Simulation summary

1. amorphous Al2O3 bearing F, in a rearranged configuration, recoil ejection of F from the surface, topmost F, bonded to 1 surface Al atom, initial velocity along the outward normal, 1.11 nm² supercell, T = 0 K: r²SCAN molecular dynamics (remark: not checked against measurements; a learned potential made the glass) residual outward E_k of escaped F (est., E_recoil = 8.471 eV) 0.17 eV, residual outward E_k of escaped F (est., E_recoil = 10.15 eV) 2.26 eV
2. aminated monoclinic HfO2(001), with 3.8 bridging NH2 and 3.8 bridging OH per nm², then modified (added HF: 5.7 per nm²), recoil ejection of F from the surface, kick along the outward normal to the F atom, which has 1 F-Hf bond to the surface and lies 2.32 Å below the highest atom, 1.06 nm² cell at 0 K: r²SCAN molecular dynamics (remark: not checked against measurements) residual outward E_k of escaped F (est., E_recoil = 9.191 eV) 0.73 eV, residual outward E_k of escaped F (est., E_recoil = 10.58 eV) 2.02 eV
3. (110) surface of molybdenum, initially bare, with 3.6 fluorine atoms added per square nanometer, recoil ejection of F from the surface, outermost F atom with 3 F-Mo bonds to the surface, recoil along the outward surface normal, 0.84 nm² cell, 0 K: r²SCAN molecular dynamics (remark: not checked against measurements; the fragment may still share charge with the slab where its flight was stopped) residual outward E_k of escaped F (est., E_recoil = 5.69 eV) 0.15 eV
4. hydrogen-terminated silicon (111) surface (one H per topmost atom) after uptake of 5.2 HF per square nanometer, recoil ejection of F from the surface, topmost F, bonded to 1 surface Si atom, initial velocity along the outward normal, 1.15 nm² supercell, T = 0 K: r²SCAN molecular dynamics (remark: not checked against measurements) residual outward E_k of escaped F (est., E_recoil = 8.741 eV) 0.15 eV, residual outward E_k of escaped F (est., E_recoil = 9.772 eV) 1.61 eV